Calculated properties

| compound | system | method | remark | net Al growth per cycle (200 °C) [atoms/nm²] | net Ni growth per cycle (200 °C) [atoms/nm²] | net Al growth per cycle (300 °C) [atoms/nm²] | net Ni growth per cycle (300 °C) [atoms/nm²] |
|---|---|---|---|---|---|---|---|
| thermally driven ALD of NiAl on (100)-oriented, Al-terminated NiAl with NiCl<sub>2</sub> pulsed first, Al(N(CH<sub>3</sub>)<sub>2</sub>)3 second and H<sub>2</sub> third | doses: 10 Pa for 2 s then 100 Pa for 10 s then 100 Pa for 10 s, with 5 s purges | a mean-field microkinetic model on RPBE//rev-vdW-DF2 (worse than guessing on published processes) | this model missed its lab check; growth may be false or begin too cold, as the functionals may put it too far downhill; growth from the precursor alone may be false; saturation is unsure, as dense layers rebuild the surface; self-limited growth, off the film's composition, with solid C favoured; the amount may depend on the film's assumed reach | 21 | 14 | 42 | 23 |